Calculated properties

Crystal; Space group; Method; Calculated VBM–CBM gap [eV]
TiSnS2Te2; P3m1, No. 156; DFT (LDA); 0.00